crystal & space group & case & method & shortest F–Ge bond length at the defect (64-site supercell, single k-point) [angstrom] & average distance between the defect C and its 2 neighbouring Ge atoms in a supercell of 64 lattice sites sampled at a single k-point [angstrom] \\
\hline
diamond-cubic Ge & Fd-3m & C on Ge's site next to interstitial F, at the measured lattice, charge +1, Cs symmetry & PBEsol & 1.891 & 2.049 \\